Calculated properties

CrAu8 [I4/mmm]
functional: GGA-PBEsol
minimum optical phonon frequency ω_min at the Γ point (imaginary modes negative): 65.07 cm^-1

DyNbO4 [C2/c], (010) surface, 5.5-Å-thick slab
functional: r²SCAN
E_vac − E_VBM: 6.31 eV

CuInSiTe4 [I-4], Se dopant on a Te site, on 1 of 20 sublattice sites
functional: TM
remark: doubtful: it includes the strain energy of another functional's geometry
substitution energy: -0.40 eV

Sr2ZnO3 [Pnma], Br dopant on an O site (site 1 of 3), on 1 of 24 sublattice sites
functional: SevenNet-l3i5 (machine-learned potential)
substitution energy: 2.61 eV